Computed values

With r²SCAN, we obtain for antimony-121 Mössbauer spectra of O8 S2 Sb1 Tl1 [No. 147] an isomer shift at Sb nuclei (InSb standard) of -13.07 mm/s, a Sb quadrupole interaction eQV_zz of 0.60 mm/s, a Sb-site Vzz of -1.36 ×10²¹ V/m² and an asymmetry parameter η of the Sb EFG tensor of 0.00.
With r²SCAN, we obtain for antimony-121 Mössbauer spectra of Bi1 O4 Sb1 [No. 14] an isomer shift at Sb nuclei (InSb standard) of 7.57 mm/s, a Sb quadrupole interaction eQV_zz of 6.66 mm/s, a Sb-site Vzz of -15.2 ×10²¹ V/m² and an asymmetry parameter η of the Sb EFG tensor of 0.16.
With r2SCAN+rVV10, we obtain for antimony-121 Mössbauer spectra of Bi3 Sb1 Sc4 [No. 13] an isomer shift at Sb nuclei (InSb standard) of 1.36 mm/s and a Sb quadrupole interaction eQV_zz of -0.03 mm/s.
With r2SCAN+rVV10, we obtain for the 121Sb Mössbauer spectrum of Tl3MnSb2Se6 [C2/m] an isomer shift at Sb nuclei (InSb standard) of -7.07 mm/s, a Sb quadrupole interaction eQV_zz of -0.08 mm/s, a Sb-site Vzz of 0.183 ×10²¹ V/m² and an asymmetry parameter η of the Sb EFG tensor of 0.36.
With r²SCAN, we obtain for antimony-121 Mössbauer spectra of In1 O6 Ru1 Sb1 [No. 102] an isomer shift at Sb nuclei (InSb standard) of 6.99 mm/s, a Sb quadrupole interaction eQV_zz of -2.95 mm/s, a Sb-site Vzz of 6.73 ×10²¹ V/m² and an asymmetry parameter η of the Sb EFG tensor of 0.22.
With r²SCAN, we obtain for antimony-121 Mössbauer spectra of half-Heusler TiCoSb [No. 216] an isomer shift at Sb nuclei (InSb standard) of 3.01 mm/s and a Sb quadrupole interaction eQV_zz of 0.00 mm/s.
Calculations on antimony-121 Mössbauer spectra of S1 Sb2 Te3 Y6 [No. 12] with r2SCAN+rVV10 yield an isomer shift at Sb nuclei (InSb standard) of 1.68 mm/s, a Sb quadrupole interaction eQV_zz of -0.92 mm/s, a Sb-site Vzz of 2.11 ×10²¹ V/m² and an asymmetry parameter η of the Sb EFG tensor of 0.80.
With r2SCAN+rVV10, we obtain for antimony-121 Mössbauer spectra of Cl6 K1 Sb1 [No. 15] an isomer shift at Sb nuclei (InSb standard) of 4.71 mm/s, a Sb quadrupole interaction eQV_zz of 1.26 mm/s, a Sb-site Vzz of -2.87 ×10²¹ V/m² and an asymmetry parameter η of the Sb EFG tensor of 0.46.